{"formula": "gas-phase dissociative electron attachment e⁻ + RhCp(vtms) → Rh(vtms)⁻ + Cp", "case": "vtms: vinyltrimethylsilane", "xc": "r²SCAN-D4//ωB97X-D3(BJ)", "remark": "not checked against measurements", "0 K thermochemical threshold energy [eV]": 2.74}
{"formula": "e⁻ + SiCl3(hexafluoroacetylacetonate) → SiCl3 + rearranged hexafluoroacetylacetonate⁺ + 2 e⁻ in the gas phase", "case": "hfac: hexafluoroacetylacetonato", "xc": "B2GP-PLYP-D3(BJ)//ωB97X-D3(BJ)", "remark": "not checked against measurements", "0 K thermochemical threshold energy [eV]": 14.33}
{"formula": "gas-phase dissociative electron attachment e⁻ + AlCl2(NHtBu) → AlCl2⁻ + NHtBu", "xc": "CCSD(T)//ωB97X-D3(BJ)", "remark": "not checked against measurements", "0 K thermochemical threshold energy [eV]": 2.01}
{"formula": "gas-phase dissociative ionization e⁻ + Co(C2Me2)(CO)2(NO) → Co(CO)2(NO)⁺ + MeC≡CMe + 2 e⁻", "case": "C2Me2: 2-butyne", "xc": "PBE0-D3(BJ)//ωB97X-D3(BJ)", "remark": "not checked against measurements", "0 K thermochemical threshold energy [eV]": 8.51}